Calculated properties

When H atom transfer from adsorbed CHC to the Si-terminated C54-TiSi2(111) surface, leaving C2* is calculated with harmonic transition-state theory on rev-vdW-DF2 (remark: this method missed its lab check on barriers; the surface itself rearranges), the log10 of the forward rate coefficient in s⁻¹ at 200 °C is 1.2, the log10 of the forward rate coefficient in s⁻¹ at 300 °C is 3.3, the log10 of the forward rate coefficient in s⁻¹ at 400 °C is 4.8 and the log₁₀(k_−1/s⁻¹), reverse step, per site with θ = 1 for each reacting adsorbate, T = 300 °C is 5.7. We ran harmonic transition-state theory on rev-vdW-DF2 on the reaction Ru(acac)3* + H* → Ru(acac)2* + Hacac* on Ru(10-11) (Hacac: acetylacetone (enol), acac: acetylacetonate) (remark: this method missed its lab check on barriers; close to its periodic image, so may depend on the cell's size; the saddle is only one stage's, and another may be higher; the barrier may be far too high, as the path may not begin at the reactant's lowest pose; DFT didn't follow the whole path) and found that its base-10 logarithm of the per-site forward rate constant in s⁻¹ at 200 °C and unit coverages is -6.2, its base-10 logarithm of the per-site forward rate constant in s⁻¹ at 300 °C and unit coverages is -2.7, its base-10 logarithm of the per-site forward rate constant in s⁻¹ at 400 °C and unit coverages is -0.3 and its log₁₀(k_−1/s⁻¹), reverse step, per site with θ = 1 for each reacting adsorbate, T = 300 °C is -1.8. We ran harmonic transition-state theory on optB88-vdW//rev-vdW-DF2 on the reaction SiF3* → SiF2* + F* on Mo(111) (remark: the same calculation in rev-vdW-DF2 missed its lab check on barriers) and found that its log10 of the forward rate coefficient in s⁻¹ at 200 °C is 8.0, its log10 of the forward rate coefficient in s⁻¹ at 300 °C is 9.0, its log10 of the forward rate coefficient in s⁻¹ at 400 °C is 9.6 and its log₁₀(k_−1/s⁻¹), reverse step, per site with θ = 1 for each reacting adsorbate, T = 300 °C is 8.0. We ran harmonic transition-state theory on optB88-vdW//rev-vdW-DF2 on the reaction Si2H6* → 2 SiH3* on Si-terminated tetragonal MoSi2(112) precovered with 12.1 O per nm² (slab area 1.24 × 10⁻¹⁴ cm² per cell) (remark: the same calculation in rev-vdW-DF2 missed its lab check on clean surfaces' barriers; the surface itself rearranges; the layer has a lower arrangement that the search missed; the layer rearranges into a lower form than its reference; may include a further rebuilding of the surface; only an estimate, as no saddle converged) and found that its log10 of the forward rate coefficient in s⁻¹ at 200 °C is -11.4, its log10 of the forward rate coefficient in s⁻¹ at 300 °C is -7.4, its log10 of the forward rate coefficient in s⁻¹ at 400 °C is -4.5 and its log₁₀(k_−1/s⁻¹), reverse step, per site with θ = 1 for each reacting adsorbate, T = 300 °C is -0.2. We ran harmonic transition-state theory on rev-vdW-DF2 on the reaction Si3H8* + Cl* → SiH3SiH2SiH2* + HCl* on Si-terminated CoSi2(111) (remark: this method missed its lab check on barriers; an adsorbed state has a lower form, perhaps behind a barrier; a lower path, on which other bonds change too, may exist; a lower minimum lies just before the saddle; DFT didn't follow the whole path) and found that its base-10 logarithm of the per-site forward rate constant in s⁻¹ at 200 °C and unit coverages is 3.7, its base-10 logarithm of the per-site forward rate constant in s⁻¹ at 300 °C and unit coverages is 5.2 and its base-10 logarithm of the per-site forward rate constant in s⁻¹ at 400 °C and unit coverages is 6.2. When SiCl2I2* dissociation to SiClI2* + Cl* over the Ru/Si-terminated CsCl-type RuSi(110) slab is calculated with harmonic transition-state theory on r2SCAN+rVV10//rev-vdW-DF2 (remark: the same calculation in rev-vdW-DF2 missed its lab check on barriers; the path may rise further; it probably has a faster way to split; only an estimate, as no saddle converged; further bonds break past the saddle), the log10 of the forward rate coefficient in s⁻¹ at 200 °C is 11.5, the log10 of the forward rate coefficient in s⁻¹ at 300 °C is 11.6, the log10 of the forward rate coefficient in s⁻¹ at 400 °C is 11.7, the log₁₀(k_−1/s⁻¹), reverse step, per site with θ = 1 for each reacting adsorbate, T = 300 °C is 0.5 and the log10 of the reaction probability per gas-surface collision at 300 °C is 0.0. We ran harmonic transition-state theory on optB88-vdW//rev-vdW-DF2 on SiCl2* dissociation to SiCl* and Cl* on the Ni/Si-terminated NiSi(111) surface with 13.0 preadsorbed Si atoms per nm² (slab area 1.16 × 10⁻¹⁴ cm² per cell) (remark: the same calculation in rev-vdW-DF2 missed its lab check on clean surfaces' barriers) and found that its log10 of the forward rate coefficient in s⁻¹ at 200 °C is 6.3, its log10 of the forward rate coefficient in s⁻¹ at 300 °C is 7.5, its log10 of the forward rate coefficient in s⁻¹ at 400 °C is 8.3, its log₁₀(k_−1/s⁻¹), reverse step, per site with θ = 1 for each reacting adsorbate, T = 300 °C is 5.8 and its log10 of the reaction probability per gas-surface collision at 300 °C is 0.0. We ran harmonic transition-state theory on optB88-vdW//rev-vdW-DF2 on the surface reaction N(CH3)2(ads) + N2H4(ads) → HN(CH3)2(ads) + NH2NH(ads) on W(110) (remark: the same calculation in rev-vdW-DF2 missed its lab check on barriers) and found that its base-10 logarithm of the per-site forward rate constant in s⁻¹ at 200 °C and unit coverages is 8.3, its base-10 logarithm of the per-site forward rate constant in s⁻¹ at 300 °C and unit coverages is 9.0, its base-10 logarithm of the per-site forward rate constant in s⁻¹ at 400 °C and unit coverages is 9.5 and its log₁₀(k_−1/s⁻¹), reverse step, per site with θ = 1 for each reacting adsorbate, T = 300 °C is 4.1. We ran harmonic transition-state theory on r2SCAN+rVV10//rev-vdW-DF2 on the dissociation step *CH3CH → *CH3 + *CH on the (0001) facet of Co (remark: the same calculation in rev-vdW-DF2 missed its lab check on barriers) and found that its log10 of the forward rate coefficient in s⁻¹ at 200 °C is 1.5, its log10 of the forward rate coefficient in s⁻¹ at 300 °C is 3.5, its log10 of the forward rate coefficient in s⁻¹ at 400 °C is 4.9 and its log₁₀(k_−1/s⁻¹), reverse step, per site with θ = 1 for each reacting adsorbate, T = 300 °C is 2.5. When the reaction BHCl* → BCl* + H* on Ir(111) is calculated with harmonic transition-state theory on optB88-vdW//rev-vdW-DF2 (remark: the same calculation in rev-vdW-DF2 missed its lab check on barriers; the saddle is mainly another motion than the bond's breaking), the log10 of the forward rate coefficient in s⁻¹ at 200 °C is 11.4, the log10 of the forward rate coefficient in s⁻¹ at 300 °C is 11.7, the log10 of the forward rate coefficient in s⁻¹ at 400 °C is 11.9 and the log₁₀(k_−1/s⁻¹), reverse step, per site with θ = 1 for each reacting adsorbate, T = 300 °C is 2.6. We ran harmonic transition-state theory on RPBE//rev-vdW-DF2 on the detachment of one carbon atom from a C4* star to form CCC* and C* on TaSi2(10-12) with Si termination (star-C4: three bare carbon atoms around a fourth) (remark: the surface itself rearranges) and found that its log10 of the forward rate coefficient in s⁻¹ at 200 °C is 4.2, its log10 of the forward rate coefficient in s⁻¹ at 300 °C is 5.8 and its log10 of the forward rate coefficient in s⁻¹ at 400 °C is 7.0. We ran harmonic transition-state theory on RPBE//rev-vdW-DF2 on the reaction CH2C(CH2)C(CH2)CH2* → CH2C(CH)C(CH2)CH2* + H* on Al-terminated RuAl(100) and found that its log10 of the forward rate coefficient in s⁻¹ at 200 °C is -6.3, its log10 of the forward rate coefficient in s⁻¹ at 300 °C is -2.9, its log10 of the forward rate coefficient in s⁻¹ at 400 °C is -0.6 and its log₁₀(k_−1/s⁻¹), reverse step, per site with θ = 1 for each reacting adsorbate, T = 300 °C is 7.4.